Task: estimate the r2SCAN result for TiW₇ (space group Im3̄m).
Answer: ωp 5.8 eV, root mean square electron velocity on the Fermi surface 0.79 ×10⁶ m/s, logarithmic moment ωln of the Eliashberg function 19 meV, α²F(ω)/ω-weighted RMS phonon energy 22 meV, λ⟨ω²⟩ 84 meV² and median phonon energy weighted by α²F(ω)/ω 20 meV

Task: estimate the HSE06 + SOC result for n-type carriers in La₂O₅Se₂Zr₂ (space group I4/mmm).
Answer: absolute Seebeck coefficient S(T = 300 K) at doping level N = 1e+18 cm⁻³ -458 μV/K, absolute Seebeck coefficient S(T = 300 K) at doping level N = 1e+19 cm⁻³ -263 μV/K, absolute Seebeck coefficient S(T = 300 K) at doping level N = 1e+20 cm⁻³ -110 μV/K and absolute Seebeck coefficient S(T = 300 K) at doping level N = 1e+21 cm⁻³ -34 μV/K

Q: What does r2SCAN give for Cu₆Eu₂P₅ (space group I4/mmm)?
A: The single-axis rms displacement u_rms (Eu, 298 K) is 0.079 angstrom, the single-axis rms displacement u_rms (Cu, 298 K) is 0.111 angstrom and the single-axis rms displacement u_rms (P, 298 K) is 0.084 angstrom.

Task: estimate the HSE06 + SOC result for beta-O₂Pb (space group P4₂/mnm).
Answer: intrinsic Seebeck coefficient at 300 K with DOS scattering -117 μV/K, intrinsic Seebeck coefficient at 600 K with DOS scattering -84 μV/K and intrinsic Seebeck coefficient at 900 K with DOS scattering -69 μV/K